Calculated properties

At the HSE06 hybrid DFT level, Cd4HgSe2Te3 [R3m, no. 160] (in the unit cell of HgZn4Se2Te3) shows a mean nearest-neighbour (NN) spacing of 2.612 Å and a mean distance d_avg of the 4 nearest atoms from the Cd site of 2.623 Å.

At the r²SCAN+D3(BJ) level, laitakarite (Bi4Se3) [R-3m] (+2.4% uniaxial strain along [0001], other dimensions held) shows a mean nearest-neighbour (NN) spacing of 2.950 Å, a shortest Bi–X distance (X in the first shell) of 2.887 Å and a longest Bi bond length in the first coordination shell of 3.095 Å.

At the r2SCAN meta-GGA level, Zr2SiC [P6_3/mmc, no. 194] (in the unit cell of Nb2SiC) shows a mean nearest-neighbour (NN) spacing of 2.332 Å and a mean distance d_avg of the 3 nearest atoms from the Zr site of 2.233 Å.

At the DFT (PBEsol) level, lanthanum nickel borocarbide [I4/mmm, no. 139] (in the unit cell of UNi2B2C) shows a mean nearest-neighbour (NN) spacing of 1.841 Å and a mean distance d_avg of the 4 nearest atoms from the La site of 2.437 Å.

At the HSE06 hybrid DFT level, BaSb3 [P2_1/c, no. 14] (-3.6% (001) biaxial strain, out-of-plane dimension fixed) shows a mean nearest-neighbour (NN) spacing of 2.970 Å, a shortest Ba–X distance (X in the first shell) of 3.477 Å and a longest Ba bond length in the first coordination shell of 3.767 Å.

At the r2SCAN meta-GGA level, Ta4Sb2AsP [P-3m1, no. 164] (in the unit cell of Hf4Sb2AsP) shows a mean nearest-neighbour (NN) spacing of 2.657 Å and an average Ta-site bond length (first coordination sphere) of 2.694 Å.

According to r2SCAN meta-GGA, Sn4CuAu2 [R-3m, no. 166] (in the unit cell of Au2AgSn4) has a mean nearest-neighbour (NN) spacing of 2.762 Å and a mean distance d_avg of the 8 nearest atoms from the Cu site of 2.811 Å.

According to r2SCAN meta-GGA, AlB2-type niobium diboride (+3.6% (10-10) biaxial strain, out-of-plane dimension fixed) has a mean nearest-neighbour (NN) spacing of 2.021 Å, a shortest B–X distance (X in the first shell) of 1.790 Å and a longest B bond length in the first coordination shell of 1.841 Å.

According to r2SCAN meta-GGA, Sn2Si3 [Imma] (on the lattice of Ge2Si3) has a mean nearest-neighbour (NN) spacing of 2.328 Å and a mean distance d_avg of the 4 nearest atoms from the Sn site of 2.473 Å.

According to HSE06 hybrid DFT, Rb2SBr4 [I4/mmm] (+3% shear strain between [100] and [001]) has a mean nearest-neighbour (NN) spacing of 2.796 Å, a shortest Rb–X distance (X in the first shell) of 3.540 Å and a longest Rb bond length in the first coordination shell of 3.615 Å.

At the HSE06 hybrid DFT level, K2ScH5 [P4/mmm] (on the lattice of K2AlH5) shows a mean nearest-neighbour (NN) spacing of 2.114 Å and a mean distance d_avg of the 6 nearest atoms from the Sc site of 1.901 Å.

At the r²SCAN+D3(BJ) level, Ti4Se5S3 [Pm] (on the lattice of Hf4Se5S3) shows a mean nearest-neighbour (NN) spacing of 2.479 Å and a mean distance d_avg of the 6 nearest atoms from the Ti site of 2.555 Å.